DFT results

## LaScO3 with the perovskite structure, (001) epilayer with -2% biaxial strain, sp. gr. P21/m, pseudocubic a ≤ b
DFT-LDA results
remark: not checked against measurements
lattice constant a: 3.913 Å
lattice constant b: 3.913 Å
lattice constant c: 4.066 Å
volume per formula unit: 62.24 Å³
mean bond angle at the anions that join octahedra: 148.5 degrees
largest deviation of a cell angle from 90°: 1.0 degrees

## wurtzite GaN with 33.3% Sc on the cation sublattice, (0001) film, biaxial strain ε = -1%, one quasi-random cation arrangement in a Ga32Sc16N48 cell
r²SCAN+rVV10 results
remark: not checked against measurements
lattice constant a: 3.266 Å
lattice constant c: 5.245 Å

## magnesium and silicon co-doped zinc blende GaN, 12.5 at.% Mg and 12.5 at.% Si on the cation sublattice, relaxed lattice parameters and positions (zero stress), one Ga36Mg6Si6N48 SQS, no configurational averaging
DFT-LDA results
remark: not checked against measurements
lattice constant a: 4.437 Å

## wurtzite Ga0.75Sc0.25N with 4.17% Gd on the cation sublattice, relaxed lattice parameters and positions (zero stress), one Ga34Sc12Gd2N48 SQS, no configurational averaging
HSE06 hybrid DFT results
remark: not checked against measurements
lattice constant a: 3.303 Å
lattice constant c: 5.217 Å